DFT results

According to r2SCAN+rVV10, BeS(110)/Te(10-10) has a work of separation of 0.25 J m⁻², a minimum distance across the interface d_min of 2.70 Å and an interface dipole of 0.48 eV. At the DFT (r2SCAN) level, ZrNi2Si2 on Ge(001) shows an interface energy per unit area of 1.29 J m⁻². At the r2SCAN+rVV10 level, hexagonal BN(0001)/B4C(010) shows a work of separation of 0.26 J m⁻², a minimum distance across the interface d_min of 3.01 Å and an interface dipole of -0.28 eV. At the DFT (r2SCAN) level, the largely disordered AuTl/HfO2 interface, interfacial oxygen 2 nm⁻² (remark: a learned potential made the glass; this method failed its lab check) shows an effective work function (EWF) of 4.800 eV. At the r2SCAN+rVV10 level, NaMgAs(001)/PbSe(100) shows a work of separation of 0.68 J m⁻², a minimum distance across the interface d_min of 2.75 Å and an interface dipole of -1.65 eV. At the r2SCAN+rVV10 with HSE06 band edges level, Im-3m Na(110) on R3m InGaZnO4(11-20) (remark: this method failed a lab check: a barrier's change between two metals on one substrate) shows a Schottky barrier to the conduction band of -0.30 eV and a Schottky barrier to the valence band of 3.29 eV. At the r2SCAN+rVV10 level, CoS2(100)/ThN(100) shows a work of separation of 2.40 J m⁻², a minimum distance across the interface d_min of 2.76 Å and a contact potential difference of 2.81 eV. According to r2SCAN+rVV10, P6/mmm ScB2(11-20) on Fm-3m YN(100) (remark: this method failed a lab check: work of separation) has a work of separation of 1.92 J m⁻².